Computed values

Within GGA-PBEsol, the B step edge (close-packed, triangular microfacet) on the (111) face of nickel silicide NiSi₂ (fluorite structure, unreconstructed, terrace ending in a whole Si-Ni-Si layer, one layer high, from the vicinal (110) surface with terraces 4.4 Å wide, third lowest-energy edge termination in PBEsol at midway chemical potentials, whose least coordinated atom is Si with 3 neighbours, with 1 more Si atom per period than the crystal and its terraces would have, for the Ni atom with 7 neighbours within 2.80 Å) is found to have a displacement Δz from the ideal bulk site along the outward normal of the vicinal surface of 0.00 angstrom, a mean signed deviation of bond lengths from their bulk values of 1.8 % and a mean energy of the filled d states (EF set to zero) of -2.86 eV.

Within r²SCAN, a (100)-oriented surface of Al (space group Fm-3m) (16.0 Å slab model cleaved across an interlayer gap of 1.99 Å, relaxed with (1×1) periodicity, Al atom nearest the vacuum) is found to have an outward displacement from the ideal bulk position of 0.01 angstrom, a lateral atomic relaxation from the bulk-truncated position of 0.00 angstrom, a q_Bader of 0.02 e and a closest Al–Al separation of 2.823 angstrom.

Within GGA-PBEsol, a step running parallel to [011] on Al-terminated (100) terraces of NiAl intermetallic (space group Pm-3m) (unreconstructed, one layer high, from the vicinal (6 -1 1) surface with terraces 12.2 Å wide, lowest-energy edge termination in PBEsol at midway chemical potentials, whose least coordinated atom is Al with 7 neighbours, with 1 fewer Al atom per period than the crystal and its terraces would have, mean over the Ni atoms with 13 neighbours within 2.98 Å) is found to have a displacement Δz from the ideal bulk site along the outward normal of the vicinal surface of 0.03 angstrom, a mean signed deviation of bond lengths from their bulk values of 0.0 % and a mean energy of the filled d states (EF set to zero) of -2.41 eV.

Within GGA-PBEsol, the step along [010] on the Al-ended (100) surface of RuAl (space group Pm-3m) (unreconstructed, one layer high, from the vicinal (401) surface with terraces 11.9 Å wide, second lowest-energy edge termination in PBEsol at midway chemical potentials, whose least coordinated atom is Al with 8 neighbours, with 0.5 fewer Al atoms per period than the crystal and its terraces would have, for the Ru atom with 10 neighbours within 3.09 Å) is found to have a displacement Δz from the ideal bulk site along the outward normal of the vicinal surface of -0.04 angstrom, a mean signed deviation of bond lengths from their bulk values of -1.5 % and a mean energy of the filled d states (EF set to zero) of -1.96 eV.